With r2SCAN meta-GGA, we obtain for AuY (space group Cmcm) a mean formation energy of a set of vacancies of 1.68 eV.

Calculations on InBiS₃ (space group Pnma) with HSE06+D3 yield a net spin moment of 0.00 μB per atom.

With r2SCAN+rVV10, we obtain for Rh₃LaGe₂ (space group P6/mmm) a net spin moment of 0.00 μB per atom.

Calculations on Ga₂GeTe (space group I4̄2d) with HSE06 hybrid DFT yield a calculated minimum direct energy gap of 1.13 eV and a calculated SOC-corrected band gap of 0.94 eV.

With the study of doping limits (r2SCAN, against HSE06's band edges), we obtain for CdHgMg₂S₄ (space group I4̄2m) an E_CBM − E_pin for n-type doping of -0.08 eV and a p-type doping limit relative to the valence band maximum of 0.44 eV.

Calculations on a neutral vacant In site in InRbTe (space group P6₃mc) with r2SCAN+rVV10 yield a change in total supercell magnetisation on introducing a vacancy of 0.00 μB.

With HSE06 hybrid DFT, we obtain for CdAg₂GeTe₃Se (space group Cm) a calculated minimum direct energy gap of 0.64 eV.

With r2SCAN+rVV10, we obtain for ordered TlI₀.₄Cl₀.₆ (space group C2/m) a shear modulus of 5 GPa and a Young's modulus E of 14 GPa.